First-principles data

Task: estimate the DFT (PBEsol) result for CoAuInBi (Pmn21).
Answer: atomic volume 19.9 Å3/atom

Task: estimate the DFT (PBEsol) result for LiMg₃ (Fm3̄m).
Answer: density 1.560 g/cm^3, lattice parameter a 6.980 Å and avg. distance from Mg to its 8 NNs 3.023 Å

Task: estimate the DFT (PBE) result for HfZr₃N₄ (Pmmm).
Answer: lattice parameter a 3.238 Å, unit-cell parameter b 4.579 Å and lattice parameter c 6.488 Å

Q: What does DFT (PBE) give for a neutral Sr interstitial in SrCu2Sb2 (P4/nmm) (30-atom cell)?
A: The density of states N(E) averaged over approximately E_F ± 0.4 eV is 0.270 states/eV per atom.

Task: estimate the r2SCAN+D4 result for a 2D sheet of brucite (MgH₂O₂) (1L).
Answer: electron affinity χ 0.74 eV

Task: estimate the HSE06@PBE result for Al₅P₃Sb₂ (C2).
Answer: calculated band gap 1.84 eV

Task: estimate the DFT (PBEsol) result for a MoRu(112̄0) slab (P6̄m2) (5.5 Å thick).
Answer: mean nearest-neighbor separation 2.570 Å, slab thickness between the outermost nuclei 3.771 Å and shortest interatomic distance 2.560 Å

Q: What does PBE+D3(BJ) give for W₃MoTe₄Se₄ (Pm)?
A: The density of states N(E) averaged over approximately E_F ± 0.4 eV is 0.278 states/eV per atom and the ΔE_mix vs. Pm W₃MoTe₈ and Pm W₃MoSe₈ is -9.719 meV atom⁻¹.

Task: estimate the r2SCAN meta-GGA result for a neutral Ag vacancy (next to 8 Ag and 4 Sn) in Ag6InSn (P4/mmm) (32-atom cell, from the pure elements) (remark: doubtful: it includes the strain energy of another functional's geometry).
Answer: E_form 0.32 eV

Q: What does r2SCAN meta-GGA give for a CaCdGeP₂(112̄0) slab (P6₃mc) (5.9 Å thick)?
A: The valence band maximum below the vacuum level is 4.80 eV.

Task: estimate the DFT (PBEsol) result for BaNiS₂ (P4/nmm).
Answer: E_f -1.30 eV per atom

Q: What does r2SCAN meta-GGA give for MnVO₄ (Cmmm)?
A: The magnetization M is 0.67 Bohr magnetons per atom.

Task: estimate the HSE06 hybrid DFT result for a 2D sheet of SnS₂.
Answer: valence band maximum below the vacuum level 7.43 eV

Q: What does B3LYP give for NaScO₂ (I4₁/amd)?
A: The calculated largest spacing between adjacent energy levels near the Fermi level is 5.535 eV and the calculated electronic gap between occupied and empty levels is 5.535 eV.

When Li3Sb (α, Na3As type, P63/mmc) is measured, the band gap is 1.0 eV (thermal gap, approximate).
Task: estimate the HSE06@PBE result for Li₃Sb (Immm).
Answer: calculated band gap 1.18 eV

Q: What does DFT (PBE) give for HgZnSe₂ (P3m1)?
A: The lattice parameter a is 4.232 Å and the lattice parameter c is 13.99 Å.

Q: What does DFT (PBEsol) give for a SnSi₅(112̄0) slab (P3m1) (film thickness: 7.9 Å, termination: H)?
A: The surface formation energy with respect to the bulk and H₂ molecules is 0.107 J m-2.

Task: estimate the DFT (PBEsol) result for a CoNiRu(010) slab (Imm2) (5.3 Å thick).
Answer: calculated band gap 0.00 eV

Q: What does PET-OMat-S (machine-learned potential) give for a bromine-on-sulfur substitution (site 1 of 3) in WMoS₃Te (P6̄m2) (sublattice concentration 1/18) (remark: doubtful: it includes the strain energy of another functional's geometry)?
A: The substitutional energy is 1.31 eV.

Task: estimate the r2SCAN meta-GGA result for Fe (Fm3̄m) (remark: doubtful).
Answer: density of states N(E) averaged over approximately E_F ± 0.4 eV 1.558 states/eV per atom

Task: estimate the LAK result for a neutral thorium-site vacancy in ThGeSe (I4/mmm) (calculated in a cell of 30 atoms) (remark: doubtful).
Answer: density of states N(E) averaged over approximately E_F ± 0.4 eV 0.288 states/eV per atom

Task: estimate the DFT (PBEsol) result for a GeSiO₄(100) slab (C2/m) (13.1 Å thick).
Answer: electron affinity χ 6.01 eV

Q: What does PBE+D3(BJ) give for a B₂Te₅(100) slab (I4/m) (16.0 Å thick)?
A: The electron affinity χ is 4.32 eV.

Task: estimate the HSE06 hybrid DFT result for a sheet of SnGeO4.
Answer: electron affinity χ 5.10 eV